Be on B's site next to Be on B's site in h-BN (space group P63/mmc) (at the measured lattice, charge +1, spin 3/2, about C1 symmetry, nucleus: B with 3 N at 1.43 to 1.45 Å, 1.43 Å from the atom with the most spin) was studied in HSE06 (remark: in a test radical the isotropic part was over 25% off the all-electron value), where its isotropic ¹¹B hyperfine coupling a equals -8.81 MHz and its axial ¹¹B hyperfine coupling b (A∥ = a + 2b) equals 1.38 MHz.